Calculated properties

We ran PET-OMat-S (machine-learned potential) on Mn₂Al in I4/mcm, no. 140 (remark: not the ground state) and found that its formation enthalpy is 0.1 eV atom⁻¹.
We ran revM11 on MgZnTh2N4 in Pmm2 and found that its calculated bandgap energy is 6.3 eV.
We ran r2SCAN on InGa₂B₂As₅ in R3m, no. 160 (at 6 gigapascals) and found that its min. optical phonon freq. at Γ (imag. as negative) is 31.09 cm^-1.
When Pb₃SnS₄ in R3̄m, no. 166 (at 8 gigapascals) is calculated with PBEsol, the min. optical phonon freq. at Γ (imag. as negative) is 51.95 cm^-1.
When TiHfCN in Pmm2 (on the lattice of TiNbCN) is calculated with HISS, the calculated bandgap energy is 0.0 eV.
When TiNbMoZn in P4mm, no. 99 is calculated with r2SCAN+rVV10, the volume per atom is 16 Å^3/atom.
When In₂GaP₃ in I4̄m2, no. 119 (biaxial ε_∥ = -1.5%, (001) plane) is calculated with vdW-DF2, the volume per atom is 26 Å^3/atom.
We ran HSE06 on MgZrPdGa in F-43m and found that its electronic density of states near the Fermi level (within about 0.2 eV) is 0.342 states/eV per atom and its mean carrier speed at the Fermi energy is 6.795 10⁵ m/s.
We ran HSE06 on CaYB₂O₆ in R3̄, no. 148 and found that its G_VRH is 40.55 GPa, its polycrystalline Young's modulus (Hill) is 107.0 GPa, its c11 is 183.6 GPa, its c12 is 80.79 GPa, its c13 is 70.03 GPa and its c33 is 111.6 GPa.
When LaCoNiAs₂ in F222, no. 22 is calculated with HSE06 (remark: doubtful), the volume per atom is 18 Å^3/atom.
When Ag₂Cu₃Al₂ in C2/m, no. 12 is calculated with HSE06, the electronic density of states near the Fermi level (within about 0.2 eV) is 0.225 states/eV per atom, the G_VRH is 41.08 GPa, the polycrystalline Young's modulus (Hill) is 109.8 GPa, the Voigt-Reuss-Hill Poisson ratio ν_VRH is 0.337, the longitudinal acoustic velocity (polycrystalline average) is 4.673 km/s and the aggregate shear-wave velocity V_S is 2.320 km/s.
When ordered Mg₀.₅Zn₀.₅S in P4̄m2, no. 115 is calculated with LDA, the formation enthalpy is -1.2 eV atom⁻¹.
We ran PET-OMAD-S (machine-learned potential) on CaPtAl in P6̄2m, no. 189 and found that its min. optical phonon freq. at Γ (imag. as negative) is 71.65 cm^-1.
When Co3In2B2 in Cmmm is calculated with PET-OMat-S (machine-learned potential), the G_VRH is 56.29 GPa, the polycrystalline Young's modulus (Hill) is 150.0 GPa, the Voigt-Reuss-Hill Poisson ratio ν_VRH is 0.332, the longitudinal acoustic velocity (polycrystalline average) is 5.115 km/s, the aggregate shear-wave velocity V_S is 2.563 km/s and the Debye temperature from elastic constants is 375.4 K.
When Sc₂NiPd in P4/mmm, no. 123 is calculated with HSE06, the volume per atom is 17 Å^3/atom.
When Ti₄Zr₄Bi₃Sb in Amm2, no. 38 is calculated with r2SCAN, the volume per atom is 22 Å^3/atom.
We ran r2SCAN on Al5PSb4 in I-4 (+2.4% biaxial strain in the (001) plane) and found that its calculated lowest direct bandgap is 1.929 eV.
We ran MACE-MPA-0 (machine-learned potential) on Pd₂AgSn in P4/mmm, no. 123 and found that its formation enthalpy is -0.3 eV atom⁻¹.
When L12 Pt₃Ag in Pm3̄m, no. 221 (-1% uniaxial deformation along [110]) is calculated with optB86b-vdW (remark: doubtful), the electronic density of states near the Fermi level (within about 0.2 eV) is 0.941 states/eV per atom.
We ran N12 on ordered Ta₀.₂₅Nb₀.₇₅As₀.₅P₀.₅ in Cm, no. 8 (biaxial ε_∥ = -3.6%, (001) plane) and found that its volume per atom is 15 Å^3/atom.
We ran rVV10 on SeO2 in C2/c and found that its min. optical phonon freq. at Γ (imag. as negative) is 86.89 cm^-1.
We ran HSE06 on ordered Al₀.₅Ga₀.₅ in R3̄m, no. 166 and found that its volume per atom is 17 Å^3/atom.
We ran PBEsol on K₄H₂ClBr in P2/m, no. 10 (biaxial ε_∥ = +1.5%, (001) plane) and found that its strain-induced change in total energy is 0.982 meV per atom and its mean in-plane stress (negative in compression) is 0.371 GPa.
Experimentally, Ca2SiO4 (Pnma) has a refractive index of 1.645 (γ (shannonite), at 589 nm, middle principal value). We ran HSE06+BSE on gamma-Ca2SiO4 in Pnma and found that its index of refraction n at a wavelength of 589 nm accounting for electron-hole attraction is 1.759.
When SnCd3SSe3 in R3m (on the lattice of SnGe3SSe3) is calculated with HSE06, the calculated bandgap energy is 0.0 eV.
We ran HSE06 on CoRhAs₂ in Pmn2₁, no. 31 and found that its volume per atom is 14 Å^3/atom.
We ran HSE06 on BaSi2 in P6/mmm (-3% biaxial strain in the (11-20) plane, other dimensions held) and found that its min. optical phonon freq. at Γ (imag. as negative) is -105.5 cm^-1.
When ZrIrCu in Cmcm, no. 63 is calculated with HSE06, the electronic density of states near the Fermi level (within about 0.2 eV) is 0.467 states/eV per atom, the G_VRH is 60.07 GPa, the polycrystalline Young's modulus (Hill) is 162.3 GPa, the Voigt-Reuss-Hill Poisson ratio ν_VRH is 0.351, the longitudinal acoustic velocity (polycrystalline average) is 4.721 km/s and the aggregate shear-wave velocity V_S is 2.262 km/s.
We ran r2SCAN on ordered NaLiS₀.₅Se₀.₅ in P4mm, no. 99 and found that its formation enthalpy is -1.4 eV atom⁻¹.
We ran r2SCAN on BaZn₂SnGe in Imm2, no. 44 and found that its mass density is 6.411 g/cm3, its mean NN distance is 2.802 angstrom, its lattice parameter a is 4.634 angstrom, its lattice parameter b is 4.685 angstrom, its length of lattice vector c is 10.96 angstrom and its avg. NN distance at the Sn site (4 neighbors) is 2.753 angstrom.
In the lab, CuSbS2 (Pnma) at ambient pressure shows a smallest direct gap of 1.6 eV (300 K, optical absorption). When chalcostibite CuSbS₂ (at 4 gigapascals) is calculated with sX-LDA, the calculated lowest direct bandgap is 1.694 eV.
We ran r2SCAN on Ba3AlO in Pm-3m and found that its mass density is 4.621 g/cm3, its mean NN distance is 2.960 angstrom, its lattice parameter a is 5.468 angstrom and its avg. NN distance at the Al site (12 neighbors) is 3.866 angstrom.